Simulation summary

W(100) without adsorbates, one impact of a neutral 25 eV He atom, normal incidence, impact line 0.90 Å from a top W atom and 1.31 Å from another W atom 1.5 Å below the top, slab at 0 K by r2SCAN molecular dynamics (remark: not checked against measurements; one trajectory, not a mean) → relaxed depth of the He that stays, relative to the highest host atom, positive downward 6.3 Å, distance from the He that stays to the nearest W atom (after relaxing) 1.86 Å, number of slab bonds broken and not re-formed between the remaining atoms after relaxation 0.00